Calculated properties

## Zr6IrSb2 [P-62m], As substituting for Sb (As_Sb), 25% As doping
DFT-HSE06 results
density of states within about 0.4 eV of the Fermi level: 0.544 states/eV per atom

## PuSb [Fm-3m], (001) surface, 6.1 Å film
DFT-HSE06 results
magnetic moment: 2.50 μB per atom